## amorphous In-Ga oxide (In:Ga = 1:2), Ga atom (with a share of the trapped electrons; neighbours O at 1.86, 2.02 and 2.02 Å; nearest metal In at 2.64 Å; 4.79 Å from the defect) at interstitial H (charge -1; as a hydroxyl; nearest metals Ga at 2.4 Å, Ga at 2.5 Å, Ga at 2.8 Å, In at 2.9 Å and In at 3.2 Å)
r2SCAN meta-GGA results
remark: such values missed their lab check; a learned potential made the glass; metals trap two of the electrons, and in HSE06 such forms are almost never as stable as charge +1; includes a lasting rearrangement of the glass
quadrupole coupling C_Q of ⁷¹Ga: -37.2 MHz
field-gradient asymmetry η: 0.08

## (101)-oriented alpha-cristobalite SiO2 with 4.9 Q3 Si-OH surface sites per nm², those unreacted O-H bonds that were held in place (5 per cell) around the step O-Hf(OMe)3* → O-HfH(OMe)2* + H2C=O (earlier: Hf(OMe)4 monomer binds at O-H and loses OMe as MeOH), cell covering 1.6 square nanometres
finite-field PBEsol results
remark: not checked against measurements; another conformer than in r2SCAN+rVV10; the product may have lower forms; each bond is taken as a local mode
summed infrared intensity of their stretches (after the step, field normal to the surface): 252 km/mol

## a-In-Zn-O (cation ratio In:Zn = 5:1), O atom (bonded to 4 In at 2.11 to 2.49 Å) (the higher in coupling of 2 such), pristine, quenched model 5
r2SCAN with semicore states results
remark: such values missed their lab check; a learned potential made the glass
quadrupole coupling C_Q of ¹⁷O: 2.94 MHz

## Bi diffusing along the Cu(111)/TiN(111) CSL interface (Ti termination), near-coincidence 4:3 cell, rotated through 30°, TiN layer under -2.4% and -2.4% in-plane strain
r2SCAN meta-GGA results
remark: this method missed its lab check; an idealized interface
energy of the substitutional Bi above the most stable state of Bi there: 0.00 eV
energy of the pair of substitutional Bi and a vacancy on Cu sites above the most stable state of Bi there: 0.06 eV

## gas-phase ligand exchange Rh(Me-amd)(CO)2 + SiH2Cl2 → RhCl(CO)2 + SiH2ClN(C(CH3)(NCH3))(CH3), Me-amd: N,N'-dimethylacetamidinate
transition-state theory with Eckart tunneling on ωB97M-V//ωB97X-D3(BJ) results
remark: not checked against measurements; a lower saddle may exist
log10 of the reaction probability per collision (100 °C, high-pressure limit): -9.6
log10 of the reaction probability per collision (200 °C, high-pressure limit): -9.1
log10 of the reaction probability per collision (300 °C, high-pressure limit): -8.7
log10 of the reaction probability per collision (400 °C, high-pressure limit): -8.4

## near-interfacial nitrogen vacancy in the Si3N4/Si(111) system, 1.2 Å deep in the a-Si3N4 layer measured from interface 1, bonded to 3 Si
TASK results
remark: one site in one model; shallow levels aren't counted; the defect moves or rebonds away from this site
stable charge with the Fermi level at the VBM of Si: 1 e
stable charge with the Fermi level at the CBM of Si: -1 e

## a-In-Ga-O (cation ratio In:Ga = 2:1), O atom (neighbours Ga at 2.10 Å (which has 5 O), In at 2.13 Å (6 O), In at 2.15 Å (6 O), In at 2.22 Å (6 O)), pristine structure from quench run 5, 1 eV line broadening, absolute energy scale set by the measured peak of ZnO
r2SCAN with half a core hole results
remark: not checked against measurements; a learned potential made the glass
peak cross-section of the O K-edge absorption (1st of 4 peaks): 1.31 Mb
peak cross-section of the O K-edge absorption (2nd of 4 peaks): 0.88 Mb
peak cross-section of the O K-edge absorption (3rd of 4 peaks): 0.97 Mb
peak cross-section of the O K-edge absorption (4th of 4 peaks): 0.39 Mb

## gaseous Nb(O)Et3, name: triethyloxoniobium
ωB97X-D3(BJ) results
Hirshfeld charge on the Nb atom: 0.83 e
Hirshfeld charge on the O atom: -0.41 e
Hirshfeld charge on each ethyl ligand: -0.15 e

## a-Ga-Zn-O (cation ratio Ga:Zn = 1:5), Zn atom (bonded to 4 O; 3.77 Å from the defect) at interstitial H (charge -1; as a hydroxyl; nearest metals Zn at 2.3 Å, Zn at 2.3 Å, Ga at 2.4 Å, Zn at 2.4 Å and Zn at 2.6 Å)
r2SCAN meta-GGA results
remark: not checked against measurements; a learned potential made the glass; it may ionize in a larger cell; metals trap two of the electrons, and in HSE06 such forms are almost never as stable as charge +1; without the cell's charged background, about 0.2 eV higher per unit of positive charge; with the core hole its sign may differ
initial-state Zn 1s binding-energy shift (relative to its element's mean in the defect-free film): -0.13 eV
initial-state Zn 1s binding-energy shift (relative to the same atom without the defect): -0.11 eV

## nitrogen on the oxygen site near the Al2O3/GaN(0001) interface, amorphous Al2O3 side of interface 1, 0.8 Å in, GaN Ga face (0001), bonded to 2 Al + 1 Ga
TASK results
remark: one site in one model; the same calculation in HSE06 missed its lab check
transition level above valence band of GaN (+1/0): 0.20 eV
transition level above valence band of GaN (0/-1): 0.64 eV

## initially clean W(110) with 10.6 H atoms added per nm², recoil ejection of W from the surface, W launched straight out along the surface normal, E_recoil = 11.64 eV, 10×W-W + 3×W-H bonds, 1.06 Å under the highest atom, A = 0.85 nm², T = 0 K, one run
r2SCAN molecular dynamics results
greatest force pulling the W back: 3.99 eV/Å
rise of the W at the greatest force: 1.84 Å
angle of its flight from the normal (as the W comes clear): 30 degrees
kinetic energy of its lateral motion (as the W comes clear): 0.24 eV
kinetic energy of the slab (as the W comes clear): 0.68 eV
largest displacement in the slab (as the W comes clear): 0.36 Å

## In-Ga-Zn oxide (amorphous, 4:1:1 metal atomic ratio), O atom (bonded to 2 In and 1 Zn at 1.93 to 2.12 Å), pristine, quenched model 7
r2SCAN with semicore states results
remark: such values missed their lab check; a learned potential made the glass
quadrupole coupling C_Q of ¹⁷O: 3.68 MHz

## TiCp2 adsorbed on Si-terminated C49-TiSi2(021) (axes a < c < b)
rev-vdW-DF2 results
remark: this method missed its lab check; the surface itself rearranges
formation energy (against Ti(s), CH4(g) and H2(g)): 8.76 eV

## interstitial O near the interface of amorphous SiO2 on amorphous InGaZnO4, 1.8 Å into the amorphous InGaZnO4 from interface 1, bonded to 1 In + 1 Si + 1 Zn at charge +2, bonded to 1 In + 1 Si + 1 Zn at charge -2
HISS results
remark: one site in one model; the defect moves or rebonds away from this site; not converged with the cell's size; its depth differs with its charge; the same calculation in HSE06 missed its lab check
transition level above valence band of amorphous InGaZnO4 (+2/+1): 1.35 eV

## 4H-SiC(000-1):H (1 ML H on the top C layer) after substitution of 6.1 H nm⁻² by F, reaction H(surface) + HF(g) → F(surface) + H2(g), simulation cell with a 0.98 nm² cross-section parallel to the surface
RPBE//r2SCAN+rVV10 results
remark: r2SCAN+rVV10 missed its lab check on metals; a rebuilt layer, which a real surface needn't reach; on the hexagonally stacked one of this polytype's two terraces
mean reaction energy (from zero up to this coverage): 0.51 eV
mean reaction energy (from 3.1 per nm² up to this coverage): -0.45 eV

## Ni2Al3 (space group P-3m1), Rh on Al's site, the lowest of the inequivalent sites
optB86b-vdW on r2SCAN geometries results
remark: not checked against measurements
solution energy (against bulk Rh and bulk Al): 1.17 eV